When InBiV2O8 in P2/c (2 + 2 superlattice) is calculated with r2SCAN, the effective mass of electrons is 1.44 mₑ.

We ran r2SCAN on beta-TiCu3 and found that its theoretical band gap is 0.00 eV.

We ran TASK on a two-dimensional (2D) nanosheet of PbAt2 (two monolayers stacked with a 180° twist, astatine above lead) and found that its ionisation energy is 6.10 eV.

When MnPtNi6 in P4/mmm (1 + 1 superlattice) is calculated with r2SCAN (remark: doubtful), the ΔEf is -0.13 eV per atom.

When Pt2Rh in I4/mmm, #139 is calculated with PBEsol, the ΔEf is -0.01 eV per atom.

We ran PET-OMat-S (machine-learned potential) on SrNiCuGe in P63mc and found that its average volume per atom is 20.1 Å^3/atom.

When Mg4TiIn in Amm2 is calculated with r2SCAN, the magnetization M is 0.37 μ_B/atom.

When Mn2Ca2SbAsH2 in P4mm, #99 (m/n superlattice, m = 1, n = 1) is calculated with SCAN+rVV10 (remark: not the ground state; doubtful: it includes the strain energy of another functional's geometry), the ΔEf is -0.58 eV per atom.

When WSiO4 in I41md, #109 is calculated with PBEsol, the average volume per atom is 9.4 Å^3/atom.

When Fe3MnZr2Hf2 in P4mm, #99 (m/n superlattice, m = 2, n = 2) is calculated with BLYP, the magnetization M is 0.00 μ_B/atom.

When ordered Sr0.5Ca0.5NiSnGe2 in Aem2, #39 (m/n superlattice, m = 2, n = 2) is calculated with WC (remark: doubtful: it includes the strain energy of another functional's geometry), the ΔEf is -0.45 eV per atom.

When MnCrTi in I4mm, #107 is calculated with r2SCAN, the density of states within about 0.4 eV of the Fermi energy is 0.594 states/eV per atom.